The (110) surface of AgAlSeS (Cc) (ending in Ag over Se and Ag, from the bulk band edges) was studied in HSE, where its conduction band minimum below the vacuum level equals 3.55 eV. wurtzite ZnS(213̄0) (ZnS termination above ZnS, from the bulk band edges) was studied in r²SCAN, where its conduction band minimum below the vacuum level equals 3.53 eV. As measured, ZnS (cubic, F-43m) has an electron affinity of 3.9 eV (298 K). Within r²SCAN, the (010) surface of Na2PtSe2 (Cmc21) (ending in Se over Na, from the bulk band edges) is found to have a conduction band minimum below the vacuum level of 3.67 eV. tetragonal Zr₂Ni₂InSb(112) (I4̄2d, tetragonal) (InSb termination above 2 Ni, from the bulk band edges) was studied in r²SCAN, where its conduction band minimum below the vacuum level equals 4.19 eV. monoclinic Bi₄Sb₂S₉(112̄) (C2/c, monoclinic) (3 S termination above 3 S and Bi₄Sb₂, from the bulk band edges) was studied in r2SCAN+rVV10, where its conduction band minimum below the vacuum level equals 3.83 eV. orthorhombic Ho₂ZnS₄(110) (Pnma, orthorhombic) (2 S termination above ZnS₂, from the bulk band edges) was studied in HSE (remark: 4f levels left out), where its conduction band minimum below the vacuum level equals 3.75 eV. Within HSE, the (10-10) surface of AgF (P63/mmc) (ending in Ag over 2 F, from the bulk band edges) is found to have a conduction band minimum below the vacuum level of 5.52 eV. Within r2SCAN+rVV10, the (31-2) surface of Bi2MnSe4 (C2/m) (ending in Se over Bi, from the bulk band edges) is found to have a conduction band minimum below the vacuum level of 3.80 eV. Within r2SCAN+rVV10, rock-salt SrS(210) (SrS termination above SrS, from the bulk band edges) is found to have a conduction band minimum below the vacuum level of 2.04 eV. monoclinic Rb₂ZnI₄(010) (P2₁/m, monoclinic) (I termination above Rb₂ZnI₂, from the bulk band edges) was studied in HSE, where its conduction band minimum below the vacuum level equals 2.45 eV. Within r²SCAN, rhombohedral LiNO₃(101̄1) (R3̄c, rhombohedral) (a half layer of LiO₂ termination above NO, from the bulk band edges) is found to have a conduction band minimum below the vacuum level of 3.74 eV. Within r²SCAN, orthorhombic SrAgAsO₄(112) (Cmcm, orthorhombic) (O termination above O, from the bulk band edges) is found to have a conduction band minimum below the vacuum level of 3.47 eV. orthorhombic CaCu₂O₄(010) (Pmna, orthorhombic) (a half layer of O termination above Cu, from the bulk band edges) was studied in HSE, where its conduction band minimum below the vacuum level equals 7.23 eV. Within r²SCAN, NaCl-type KH(110) (a half layer of KH termination above KH, from the bulk band edges) is found to have a conduction band minimum below the vacuum level of 0.25 eV. Within HSE, rhombohedral ZnSnF₆(101̄4) (R3̄, rhombohedral) (a half layer of F termination above a half layer of F and ZnSnF₂, from the bulk band edges) is found to have a conduction band minimum below the vacuum level of 5.69 eV. tetragonal MgCuAs(101) (P4/nmm, tetragonal) (Mg termination above Cu, from the bulk band edges) was studied in r²SCAN, where its conduction band minimum below the vacuum level equals 2.70 eV. monoclinic SrGa₂O₄(010) (P2₁/c, monoclinic) (O termination above 2 O, from the bulk band edges) was studied in r²SCAN, where its conduction band minimum below the vacuum level equals 3.63 eV. triclinic Sr₃Ga₃N₅(101̄) (P1̄, triclinic) (Sr termination above Ga, from the bulk band edges) was studied in HSE, where its conduction band minimum below the vacuum level equals 0.51 eV. Within r2SCAN+rVV10, the (100) surface of Ba2ZnS3 (Pnma) (ending in half a plane of Ba over S, from the bulk band edges) is found to have a conduction band minimum below the vacuum level of 2.33 eV. β-Mg₂SiO₄(120) (2 O (out of Mg₄O₈) termination above Si, Mg₄O₆ (out of Mg₄O₈) and Si, from the bulk band edges) was studied in r²SCAN, where its conduction band minimum below the vacuum level equals 1.54 eV. LTO La₂NiO₄(001) (a half layer of O termination above O, from the bulk band edges) was studied in r2SCAN+U, where its conduction band minimum below the vacuum level equals 2.51 eV. orthorhombic LaYTe₃(021) (Cmcm, orthorhombic) (a half layer of Y termination above Te, from the bulk band edges) was studied in HSE, where its conduction band minimum below the vacuum level equals 4.78 eV. orthorhombic ScVO₄(112) (Cmcm, orthorhombic) (O termination above O, O and VO, from the bulk band edges) was studied in HSE, where its conduction band minimum below the vacuum level equals 4.29 eV. Within HSE, the (110) surface of Ca2CuF8 (C2/m) (ending in F over F and Cu, from the bulk band edges) (remark: The electron affinity lies outside the usual range, so it may be wrong) is found to have a conduction band minimum below the vacuum level of 8.91 eV.